* Pd5AuAl6 in P2/m, no. 10, neutral Pd vacancy (site 2 of 3), 24-atom cell, from the pure elements: DFT-HSE06 (remark: doubtful: it includes the strain energy of another functional's geometry) formation enthalpy 2.09 eV
* V3Ru4Ni in I4/mmm, no. 139, (100) face, 6.3 Å film: BEEF-vdW (remark: doubtful: it includes the strain energy of another functional's geometry) E_surf 2.56 J m⁻²
* Hf2TiPt2Ni2As4 in Pm, no. 6, Pd dopant on a Ni site (9-fold site), 1 in 6: r2SCAN+rVV10 density of states within about 0.4 eV of the Fermi energy 0.328 states/eV per atom
* BaCaN4 in C2: OFR2 density of states within about 0.4 eV of the Fermi energy 0.487 states/eV per atom
* ZrGeO4 in I41/a, (101) surface, 8.8 Å film: DFT-HSE06 E_vac − E_CBM 2.02 eV
* CuZn3Ga in Cmcm, (100) surface, 8.6 Å film: DFT-r2SCAN (remark: doubtful) density of states within about 0.2 eV of the Fermi energy 0.316 states/eV per atom
* PdAuAgIn in I-4m2, no. 119, (100) face, 10.4 Å film: DFT-r2SCAN vacuum work function 4.39 eV
* ZrCuGa in Pnma, no. 62: DFT-HSE06 calculated energy band gap 0.00 eV
* Ca2Pd6Ga in C2/m, no. 12, (001) face, 5.9 Å film: DFT-r2SCAN density of states within about 0.2 eV of the Fermi energy 0.279 states/eV per atom
* HfTiCu in I4mm, no. 107: PET-OMat-S (machine-learned potential) elastic tensor component C44 71.22 GPa, Poisson's ratio (Voigt–Reuss–Hill average) 0.304, longitudinal sound velocity v_l (polycrystalline) 4.432 km s⁻¹, speed of sound (shear waves, polycrystal) 2.352 km s⁻¹, elastic Debye temperature θ_D 303.9 K
* MnB2SnO6 in R-3, Si substituting for B, 1 in 8: DFT (LDA) total magnetic moment per cell 19.04 μB, highest spin moment of any atom 4.424 μB
* Ti2Pd3Au4 in C2/m, no. 12: DFT-r2SCAN density of states within about 0.4 eV of the Fermi energy 0.484 states/eV per atom
* UNi2P2 in I4/mmm, neutral P-on-Ni antisite, 25-atom cell, from the pure elements: DFT (LDA) formation enthalpy 1.76 eV
* RuAl2 in Fddd, no. 70, (100) face, 5.9 Å film: SCAN vacuum work function 4.51 eV
* FeCo5 in P-3m1, no. 164, (10-10) face, 13.6 Å film: DFT-PBEsol (remark: doubtful: the cells may differ in a second way, such as a distortion that only some of them made, so their differences needn't come from the stated change) net magnetization 1.71 μB per atom
* MgZrRh in Pnma, Pd substituting for Rh, 1 in 8: DFT-r2SCAN density of states within about 0.4 eV of the Fermi energy 0.583 states/eV per atom
* ZrMo2SiC4 in P3m1, no. 156, (11-20) face, 5.1 Å film: DFT-PBEsol E_surf 2.13 J m⁻²
* SmZn2Al2 in I4/mmm, neutral Al-on-Sm antisite, 25-atom cell: DFT-PBEsol (remark: not the ground state) mean outward NN displacement Δr around the defect -0.008 Å, maximum displacement of a host atom from its unrelaxed position 0.090 Å
* NaInSe2 in R-3m, no. 166, (11-20) face, 7.9 Å film: LAK E_vac − E_CBM 3.23 eV
* AlB3N2P2 in Cm, no. 8, sheet, 1 layer: GW (G₀W₀@PBEsol) calculated lowest direct bandgap 3.915 eV
* Rb2OsO4 in I-42m, no. 121, (101) face, 10.2 Å film: DFT-r2SCAN calculated lowest direct bandgap 1.687 eV
* MnNi3 in R-3m, no. 166, (0001) face, 4.0 Å film: DFT-PBEsol E_surf 2.33 J m⁻²
* MgSnN2 in I-42d, no. 122: MACE-MPA-0+D3(BJ) (machine-learned potential) modulus of rigidity (Hill average) 53.72 GPa, VRH-averaged elastic modulus E 143.2 GPa, elastic tensor component C11 173.7 GPa, elastic tensor component C12 121.2 GPa, elastic tensor component C13 127.0 GPa, elastic tensor component C33 193.3 GPa
* kotulskite (PdTe) in P6_3/mmc, no. 194, P dopant on a Te site, 1 in 16: DFT (LDA) (remark: doubtful: it includes the strain energy of another functional's geometry) energy of substitution 0.56 eV
* Ti2Ni2AlBi in I-42d, no. 122, (110) face, 4.1 Å film: SOGGA E_surf 1.85 J m⁻²
* Zr2CuSi4 in Cmcm: DFT-HSE06 calculated energy band gap 0.00 eV
* Cu3Si in P6_3/mmc, no. 194, (0001) face, 6.1 Å film: BEEF-vdW (remark: doubtful: it includes the strain energy of another functional's geometry) E_surf 1.06 J m⁻²
* ordered Sn0.125Ge0.5625Si0.3125 in Cm, no. 8, Bi dopant on a Ge site (site 2 of 9), 1 in 27: SevenNet-l3i5 (machine-learned potential) energy of substitution 1.01 eV
* U2PtC2 in I4/mmm, no. 139, (110) face, 4.9 Å film: MVS density of states within about 0.2 eV of the Fermi energy 0.416 states/eV per atom, spin polarization near E_F 77.30 %, highest spin moment of any atom 1.982 μB
* Ce2PtRh5B2 in I4/mmm, no. 139: DFT-r2SCAN (remark: doubtful: it includes the strain energy of another functional's geometry) alloy formation enthalpy from the Pm-3m parent compounds CeRh3B and CePt3B -4.431 meV atom⁻¹
* Pb2CdSnTe4 in P4mm, (110) surface, 15.8 Å film: DFT-r2SCAN E_surf 0.18 J m⁻²
* Na2ZrTeO6 in R-3: DFT-PBEsol volume 12.0 Å3/atom